Simulation summary

crystal; theory; remark; electron barrier [eV]; hole barrier [eV]
ZnSiAs₂(100) (I4̄2d) contacted by BaAg₅(101̄0) (P6/mmm); r2SCAN+rVV10 with HSE06 band edges; this method failed a lab check: a barrier's change between two metals on one substrate; 0.96; 0.73